Computed values

Compound & Symmetry & System & Functional & Remark & Energy of the lowest plasmon for the best-conducting or the mean polarisation [eV] \\
\hline
full-Heusler Ni$_{2}$HfSn & Fm$\bar{3}$m, No. 225 & wavelength: 555, thickness: 200 & PBEsol, for the best-conducting or the mean polarisation & above a zero of ε1 at 0.71 eV that is too damped to count & 17.22 \\
CsCl-type NiAl & - & - & r2SCAN, for the best-conducting or the mean polarisation & above a zero of ε1 at 1.89 eV that is too damped to count & 18.17 \\
Sc$_{2}$NiSi & P2$_{1}$/m, No. 11 & - & r2SCAN+rVV10, for the best-conducting or the mean polarisation & above a zero of ε1 at 2.19 eV that is too damped to count & 15.25 \\
La3AlC3 & Pmma & - & r2SCAN, for the best-conducting or the mean polarisation & above a zero of ε1 at 0.83 eV that is too damped to count & 11.16 \\
PdGe$_{2}$ & Pnnm, No. 58 & - & r2SCAN+rVV10, for the best-conducting or the mean polarisation & above a zero of ε1 at 1.82 eV that is too damped to count & 16.76 \\
Nb$_{2}$CuAl$_{3}$ & R$\bar{3}$m, No. 166 & - & r2SCAN+rVV10, for the best-conducting or the mean polarisation & above a zero of ε1 at 0.18 eV that is too damped to count & 18.70 \\
ZrCoSn & P$\bar{6}$2m, No. 189 & - & r2SCAN, for the best-conducting or the mean polarisation & above a zero of ε1 at 0.43 eV that is too damped to count & 16.44 \\
ScTi$_{2}$O$_{5}$ & C2/c, No. 15 & wavelength: 633, thickness: 10 & PBEsol, for the best-conducting or the mean polarisation & - & 1.31 \\
L11 AgSbTe$_{2}$ & - & - & r2SCAN+rVV10, for the best-conducting or the mean polarisation & above a zero of ε1 at 0.44 eV that is too damped to count & 6.53 \\
Sc5Si3 & P63/mcm & - & r2SCAN, for the best-conducting or the mean polarisation & above a zero of ε1 at 0.39 eV that is too damped to count & 15.39 \\
Ca$_{4}$MgSn$_{3}$ & I4/mcm, No. 140 & - & r2SCAN, for the best-conducting or the mean polarisation & above a zero of ε1 at 1.16 eV that is too damped to count & 12.09 \\
InZr$_{2}$Te$_{4}$ & P2/m, No. 10 & wavelength: 555, thickness: 200 & PBEsol, for the best-conducting or the mean polarisation & above a zero of ε1 at 0.68 eV that is too damped to count & 15.34 \\
Sc$_{5}$P$_{3}$ & P6$_{3}$/mcm, No. 193 & wavelength: 520, thickness: 10 & r2SCAN+rVV10, for the best-conducting or the mean polarisation & above a zero of ε1 at 1.03 eV that is too damped to count & 17.25 \\
NbB$_{3}$ & C2/c, No. 15 & - & r2SCAN, for the best-conducting or the mean polarisation & above a zero of ε1 at 2.91 eV that is too damped to count & 23.84 \\
FeCo$_{7}$ & Fm$\bar{3}$m, No. 225 & - & r2SCAN, for the best-conducting or the mean polarisation & - & 12.02 \\
La$_{2}$Y$_{2}$O & P4/mmm, No. 123 & - & r2SCAN+rVV10, for the best-conducting or the mean polarisation & above a zero of ε1 at 6.89 eV that is too damped to count & 9.30 \\
Ca2Cu12Zn5 & R-3m & - & r2SCAN, for the best-conducting or the mean polarisation & - & 11.35 \\
Pt$_{5}$Ag$_{7}$ & P$\bar{3}$m1, No. 164 & - & r2SCAN+D4, for the best-conducting or the mean polarisation & above a zero of ε1 at 5.97 eV that is too damped to count & 23.19 \\
Zr$_{3}$Ge & P4$_{2}$/n, No. 86 & - & r2SCAN, for the best-conducting or the mean polarisation & above a zero of ε1 at 2.71 eV that is too damped to count & 17.04 \\
Ti2Se & Pnnm & - & r2SCAN+rVV10, for the best-conducting or the mean polarisation & above a zero of ε1 at 1.03 eV that is too damped to count & 20.40 \\
CrB-type ScSi & - & wavelength: 190, thickness: 10 & r2SCAN, for the best-conducting or the mean polarisation & above a zero of ε1 at 1.55 eV that is too damped to count & 16.32 \\
Mn$_{4}$Al$_{11}$ & P$\bar{1}$, No. 2 & - & r2SCAN, for the best-conducting or the mean polarisation & above a zero of ε1 at 0.47 eV that is too damped to count & 17.83 \\
ScZr$_{3}$ & P6$_{3}$/mmc, No. 194 & - & r2SCAN, for the best-conducting or the mean polarisation & above a zero of ε1 at 0.61 eV that is too damped to count & 9.17 \\
YNi2Ge2 & I4/mmm & - & r2SCAN+rVV10, for the best-conducting or the mean polarisation & above a zero of ε1 at 1.95 eV that is too damped to count & 16.25 \\